Calculated properties

crystal  symmetry  case  theory  calculated lowest direct bandgap [eV]  experiment
anticotunnite Na2S  -  (010) surface plane, t_film = 4.3 Å  DFT-HSE06  2.388  -
AlAs3GaIn  #20  (110) surface plane, t_film = 11.0 Å  HSE06@PBE  0.752  -
diamond cubic Si  Fd-3m  (111) surface, 12.6 Å film, hydrogen-capped  DFT-HSE06  2.390  bulk Si (Fd-3m): smallest direct gap = 3.4 eV (300 K)
Hf3SSe5  #8  ultrathin sheet, layer number N = 1  HSE06@PBE  1.597  -
pyrite-type AlHO2  -  (001) surface plane, t_film = 4.8 Å  HSE06@PBE  6.030  -
β-Ge3N4  -  (0001) surface plane, t_film = 6.2 Å  DFT-HSE06  2.349  -
GeHfO4  #119  (100) surface plane, t_film = 7.7 Å  DFT-PBEsol  3.064  -
α-O3W  #130  (100) surface plane, t_film = 10.5 Å  DFT (LDA)  1.372  bulk O3W (P21/c): smallest direct gap = 3.5 eV (direct optical gap, photoelectrochemical)
AgCuCl2  P3m1  (11-20) surface, 5.9 Å film  DFT-HSE06  3.148  -
InS2Se2Ta  #14  (001) surface plane, t_film = 12.7 Å  DFT-r2SCAN  0.553  -
2H-S2W  #194  ultrathin sheet, 3-layer-thick film  HSE06@PBE  2.357  bulk S2W (P63/mmc): smallest direct gap = 2.0 eV (300 K, A exciton transition energy, exciton binding not added)
ordered ZnS0.5Te0.5  #156  (11-20) surface plane, t_film = 8.1 Å  DFT-PBE  2.043  -